| formula | space group | system | method | result |
|---|---|---|---|---|
| In₂Zn₅Te₈ | C2, No. 5 | temperature: 900, bands: hse06, carriers: electrons, doping: 19 | AMSET without the carriers' screening of phonons (r2SCAN's bands fitted to HSE06's, with spin-orbit coupling) | relative contribution of polar optical phonons to electron scattering in the pure crystal at 900 K 88 %; inverse electron lifetime due to polar phonons in the impurity-free crystal at 900 K 133.7 per ps; AMSET n-type conductivity at 900 K for n = 10¹⁹ cm⁻³ 34 S/cm; AMSET thermopower at n = 10¹⁹ cm⁻³ and T = 900 K -359 μV/K |
| Bi₂Ba₂O₅ | P2₁/c, No. 14 | - | AMSET without the carriers' screening of phonons (r2SCAN's bands fitted to HSE06's, with spin-orbit coupling) | relative contribution of polar optical phonons to electron scattering in the pure crystal at 900 K 98 %; AMSET peak σS² along the most favourable axis divided by σS² along the least favourable axis at equal n-type doping and 900 K 5.2; maximum n-type power factor along the best axis at 900 K (AMSET) 2.6 μW/(cm K²); AMSET n-type conductivity at 900 K for n = 10¹⁹ cm⁻³ 4 S/cm; AMSET-calculated mobility at 900 K for an electron concentration of 10¹⁹ cm⁻³ 2 cm²/Vs |
| BaTe₃O₇ | P2₁/c, No. 14 | - | AMSET without the carriers' screening of phonons (r2SCAN's bands fitted to HSE06's, with spin-orbit coupling) | relative contribution of polar optical phonons to electron scattering in the pure crystal at 900 K 96 %; AMSET peak σS² along the most favourable axis divided by σS² along the least favourable axis at equal n-type doping and 900 K 7.3; maximum n-type power factor along the best axis at 900 K (AMSET) 2.3 μW/(cm K²); AMSET n-type conductivity at 900 K for n = 10¹⁹ cm⁻³ 1 S/cm; AMSET-calculated mobility at 900 K for an electron concentration of 10¹⁹ cm⁻³ 0.0 cm²/Vs |
| Cu₂CaO₄ | I4₁/a, No. 88 | - | AMSET without the carriers' screening of phonons (r2SCAN's bands fitted to HSE06's, with spin-orbit coupling) | relative contribution of polar optical phonons to electron scattering in the pure crystal at 900 K 96 %; AMSET peak σS² along the most favourable axis divided by σS² along the least favourable axis at equal n-type doping and 900 K 1.2; maximum n-type power factor along the best axis at 900 K (AMSET) 8.5 μW/(cm K²); AMSET n-type conductivity at 900 K for n = 10¹⁹ cm⁻³ 5 S/cm; AMSET-calculated mobility at 900 K for an electron concentration of 10¹⁹ cm⁻³ 3 cm²/Vs |
| CdCu₂Cl₄ | P4̄2m, No. 111 | - | AMSET without the carriers' screening of phonons (r2SCAN's bands fitted to HSE06's, with spin-orbit coupling) | relative contribution of polar optical phonons to electron scattering in the pure crystal at 900 K 93 %; AMSET peak σS² along the most favourable axis divided by σS² along the least favourable axis at equal n-type doping and 900 K 1.0; maximum n-type power factor along the best axis at 900 K (AMSET) 2.1 μW/(cm K²); AMSET n-type conductivity at 900 K for n = 10¹⁹ cm⁻³ 10 S/cm; AMSET-calculated mobility at 900 K for an electron concentration of 10¹⁹ cm⁻³ 6 cm²/Vs |
| In₃LaS₆ | P2₁/m, No. 11 | - | AMSET without the carriers' screening of phonons (r2SCAN's bands fitted to HSE06's, with spin-orbit coupling) | relative contribution of polar optical phonons to electron scattering in the pure crystal at 900 K 97 %; AMSET peak σS² along the most favourable axis divided by σS² along the least favourable axis at equal n-type doping and 900 K 13.5; maximum n-type power factor along the best axis at 900 K (AMSET) 6.3 μW/(cm K²); AMSET n-type conductivity at 900 K for n = 10¹⁹ cm⁻³ 16 S/cm; AMSET-calculated mobility at 900 K for an electron concentration of 10¹⁹ cm⁻³ 10 cm²/Vs |
| ZnBa₂Si₂O₇ | C2/c, No. 15 | - | AMSET without the carriers' screening of phonons (r2SCAN's bands fitted to HSE06's, with spin-orbit coupling) | relative contribution of polar optical phonons to electron scattering in the pure crystal at 900 K 99 %; AMSET peak σS² along the most favourable axis divided by σS² along the least favourable axis at equal n-type doping and 900 K 1.2; maximum n-type power factor along the best axis at 900 K (AMSET) 1.8 μW/(cm K²); AMSET n-type conductivity at 900 K for n = 10¹⁹ cm⁻³ 8 S/cm; AMSET-calculated mobility at 900 K for an electron concentration of 10¹⁹ cm⁻³ 5 cm²/Vs |
| PbMg₂SiP₄ | I4̄, No. 82 | - | AMSET without the carriers' screening of phonons (r2SCAN's bands fitted to HSE06's, with spin-orbit coupling) | relative contribution of polar optical phonons to electron scattering in the pure crystal at 900 K 98 %; AMSET peak σS² along the most favourable axis divided by σS² along the least favourable axis at equal n-type doping and 900 K 1.1; maximum n-type power factor along the best axis at 900 K (AMSET) 10.3 μW/(cm K²); AMSET n-type conductivity at 900 K for n = 10¹⁹ cm⁻³ 46 S/cm; AMSET-calculated mobility at 900 K for an electron concentration of 10¹⁹ cm⁻³ 29 cm²/Vs |
| Cd3ZnS4 | P-43m | - | AMSET without the carriers' screening of phonons (r2SCAN's bands fitted to HSE06's, with spin-orbit coupling) | relative contribution of polar optical phonons to electron scattering in the pure crystal at 900 K 94 %; AMSET peak σS² along the most favourable axis divided by σS² along the least favourable axis at equal n-type doping and 900 K 1.0; maximum n-type power factor along the best axis at 900 K (AMSET) 4.1 μW/(cm K²); AMSET n-type conductivity at 900 K for n = 10¹⁹ cm⁻³ 66 S/cm; AMSET-calculated mobility at 900 K for an electron concentration of 10¹⁹ cm⁻³ 41 cm²/Vs |
| In₅P₃S₃ | Pmm2, No. 25 | - | AMSET without the carriers' screening of phonons (r2SCAN's bands fitted to HSE06's, with spin-orbit coupling) | relative contribution of polar optical phonons to electron scattering in the pure crystal at 900 K 96 %; AMSET peak σS² along the most favourable axis divided by σS² along the least favourable axis at equal n-type doping and 900 K 1.6; maximum n-type power factor along the best axis at 900 K (AMSET) 5.0 μW/(cm K²); AMSET n-type conductivity at 900 K for n = 10¹⁹ cm⁻³ 80 S/cm; AMSET-calculated mobility at 900 K for an electron concentration of 10¹⁹ cm⁻³ 50 cm²/Vs |
| La3BiO7 | Cmcm | - | AMSET without the carriers' screening of phonons (r2SCAN's bands fitted to HSE06's, with spin-orbit coupling) | relative contribution of polar optical phonons to electron scattering in the pure crystal at 900 K 99 %; AMSET peak σS² along the most favourable axis divided by σS² along the least favourable axis at equal n-type doping and 900 K 3.0; maximum n-type power factor along the best axis at 900 K (AMSET) 2.0 μW/(cm K²); AMSET n-type conductivity at 900 K for n = 10¹⁹ cm⁻³ 4 S/cm; AMSET-calculated mobility at 900 K for an electron concentration of 10¹⁹ cm⁻³ 3 cm²/Vs |
| PbZrO4 | I41/a | - | AMSET without the carriers' screening of phonons (r2SCAN's bands fitted to HSE06's, with spin-orbit coupling) | relative contribution of polar optical phonons to electron scattering in the pure crystal at 900 K 99 %; AMSET peak σS² along the most favourable axis divided by σS² along the least favourable axis at equal n-type doping and 900 K 2.4; maximum n-type power factor along the best axis at 900 K (AMSET) 2.9 μW/(cm K²); AMSET n-type conductivity at 900 K for n = 10¹⁹ cm⁻³ 10 S/cm; AMSET-calculated mobility at 900 K for an electron concentration of 10¹⁹ cm⁻³ 6 cm²/Vs |
| CdLi₂O₂ | P3̄m1, No. 164 | - | AMSET without the carriers' screening of phonons (r2SCAN's bands fitted to HSE06's, with spin-orbit coupling) | relative contribution of polar optical phonons to electron scattering in the pure crystal at 900 K 99 %; AMSET peak σS² along the most favourable axis divided by σS² along the least favourable axis at equal n-type doping and 900 K 1.1; maximum n-type power factor along the best axis at 900 K (AMSET) 2.4 μW/(cm K²); AMSET n-type conductivity at 900 K for n = 10¹⁹ cm⁻³ 13 S/cm; AMSET-calculated mobility at 900 K for an electron concentration of 10¹⁹ cm⁻³ 8 cm²/Vs |
| Al₂SiTe | I4̄2d, No. 122 | - | AMSET without the carriers' screening of phonons (r2SCAN's bands fitted to HSE06's, with spin-orbit coupling) | relative contribution of polar optical phonons to electron scattering in the pure crystal at 900 K 86 %; AMSET peak σS² along the most favourable axis divided by σS² along the least favourable axis at equal n-type doping and 900 K 2.1; maximum n-type power factor along the best axis at 900 K (AMSET) 47.4 μW/(cm K²); AMSET n-type conductivity at 900 K for n = 10¹⁹ cm⁻³ 59 S/cm; AMSET-calculated mobility at 900 K for an electron concentration of 10¹⁹ cm⁻³ 37 cm²/Vs |
| MgBi₂Te₄ | R3̄m, No. 166 | - | AMSET without the carriers' screening of phonons (r2SCAN's bands fitted to HSE06's, with spin-orbit coupling) | relative contribution of polar optical phonons to electron scattering in the pure crystal at 900 K 95 %; AMSET peak σS² along the most favourable axis divided by σS² along the least favourable axis at equal n-type doping and 900 K 6.0; maximum n-type power factor along the best axis at 900 K (AMSET) 16.6 μW/(cm K²); AMSET n-type conductivity at 900 K for n = 10¹⁹ cm⁻³ 94 S/cm; AMSET-calculated mobility at 900 K for an electron concentration of 10¹⁹ cm⁻³ 30 cm²/Vs |
| SnHgTl₂Te₄ | I4̄2m, No. 121 | - | AMSET without the carriers' screening of phonons (r2SCAN's bands fitted to HSE06's, with spin-orbit coupling) | relative contribution of polar optical phonons to electron scattering in the pure crystal at 900 K 97 %; AMSET peak σS² along the most favourable axis divided by σS² along the least favourable axis at equal n-type doping and 900 K 1.4; maximum n-type power factor along the best axis at 900 K (AMSET) 18.9 μW/(cm K²); AMSET n-type conductivity at 900 K for n = 10¹⁹ cm⁻³ 84 S/cm; AMSET-calculated mobility at 900 K for an electron concentration of 10¹⁹ cm⁻³ 46 cm²/Vs |
| InZnAsSe | R3m, No. 160 | - | AMSET without the carriers' screening of phonons (r2SCAN's bands fitted to HSE06's, with spin-orbit coupling) | relative contribution of polar optical phonons to electron scattering in the pure crystal at 900 K 95 %; AMSET peak σS² along the most favourable axis divided by σS² along the least favourable axis at equal n-type doping and 900 K 1.0; maximum n-type power factor along the best axis at 900 K (AMSET) 6.8 μW/(cm K²); AMSET n-type conductivity at 900 K for n = 10¹⁹ cm⁻³ 287 S/cm; AMSET-calculated mobility at 900 K for an electron concentration of 10¹⁹ cm⁻³ 179 cm²/Vs |
| Sc₂YN₃ | P3̄m1, No. 164 | - | AMSET without the carriers' screening of phonons (r2SCAN's bands fitted to HSE06's, with spin-orbit coupling) | relative contribution of polar optical phonons to electron scattering in the pure crystal at 900 K 98 %; AMSET peak σS² along the most favourable axis divided by σS² along the least favourable axis at equal n-type doping and 900 K 1.0; maximum n-type power factor along the best axis at 900 K (AMSET) 23.4 μW/(cm K²); AMSET n-type conductivity at 900 K for n = 10¹⁹ cm⁻³ 66 S/cm; AMSET-calculated mobility at 900 K for an electron concentration of 10¹⁹ cm⁻³ 41 cm²/Vs |
| rock-salt SrTe | Fm-3m | - | AMSET without the carriers' screening of phonons (r2SCAN's bands fitted to HSE06's, with spin-orbit coupling) | relative contribution of polar optical phonons to electron scattering in the pure crystal at 900 K 96 %; AMSET peak σS² along the most favourable axis divided by σS² along the least favourable axis at equal n-type doping and 900 K 1.0; maximum n-type power factor along the best axis at 900 K (AMSET) 13.3 μW/(cm K²); AMSET n-type conductivity at 900 K for n = 10¹⁹ cm⁻³ 19 S/cm; AMSET-calculated mobility at 900 K for an electron concentration of 10¹⁹ cm⁻³ 12 cm²/Vs |
| InTlS₂-III | - | - | AMSET without the carriers' screening of phonons (r2SCAN's bands fitted to HSE06's, with spin-orbit coupling) | relative contribution of polar optical phonons to electron scattering in the pure crystal at 900 K 99 %; AMSET peak σS² along the most favourable axis divided by σS² along the least favourable axis at equal n-type doping and 900 K 4.0; maximum n-type power factor along the best axis at 900 K (AMSET) 10.0 μW/(cm K²); AMSET n-type conductivity at 900 K for n = 10¹⁹ cm⁻³ 28 S/cm; AMSET-calculated mobility at 900 K for an electron concentration of 10¹⁹ cm⁻³ 17 cm²/Vs |
| Ga₂ZnGeN₄ | I4̄2m, No. 121 | - | AMSET without the carriers' screening of phonons (r2SCAN's bands fitted to HSE06's, with spin-orbit coupling) | relative contribution of polar optical phonons to electron scattering in the pure crystal at 900 K 97 %; AMSET peak σS² along the most favourable axis divided by σS² along the least favourable axis at equal n-type doping and 900 K 1.0; maximum n-type power factor along the best axis at 900 K (AMSET) 5.1 μW/(cm K²); AMSET n-type conductivity at 900 K for n = 10¹⁹ cm⁻³ 84 S/cm; AMSET-calculated mobility at 900 K for an electron concentration of 10¹⁹ cm⁻³ 53 cm²/Vs |
| Sn₂Mg₂As₃P | C2, No. 5 | temperature: 900, bands: hse06, carriers: electrons, doping: 19 | AMSET without the carriers' screening of phonons (r2SCAN's bands fitted to HSE06's, with spin-orbit coupling) | relative contribution of polar optical phonons to electron scattering in the pure crystal at 900 K 93 %; inverse electron lifetime due to polar phonons in the impurity-free crystal at 900 K 41.2 per ps; AMSET n-type conductivity at 900 K for n = 10¹⁹ cm⁻³ 253 S/cm; AMSET thermopower at n = 10¹⁹ cm⁻³ and T = 900 K -190 μV/K |
| Zn₄Se₃S | I4̄2m, No. 121 | temperature: 900, bands: hse06, carriers: electrons, doping: 19 | AMSET without the carriers' screening of phonons (r2SCAN's bands fitted to HSE06's, with spin-orbit coupling) | relative contribution of polar optical phonons to electron scattering in the pure crystal at 900 K 94 %; inverse electron lifetime due to polar phonons in the impurity-free crystal at 900 K 120.2 per ps; AMSET n-type conductivity at 900 K for n = 10¹⁹ cm⁻³ 102 S/cm; AMSET thermopower at n = 10¹⁹ cm⁻³ and T = 900 K -210 μV/K |
| Ga₂BiSe₄ | P4/nnc, No. 126 | - | AMSET without the carriers' screening of phonons (r2SCAN's bands fitted to HSE06's, with spin-orbit coupling) | relative contribution of polar optical phonons to electron scattering in the pure crystal at 900 K 95 %; AMSET peak σS² along the most favourable axis divided by σS² along the least favourable axis at equal n-type doping and 900 K 1.1; maximum n-type power factor along the best axis at 900 K (AMSET) 1.1 μW/(cm K²); AMSET n-type conductivity at 900 K for n = 10¹⁹ cm⁻³ 1 S/cm; AMSET-calculated mobility at 900 K for an electron concentration of 10¹⁹ cm⁻³ 1 cm²/Vs |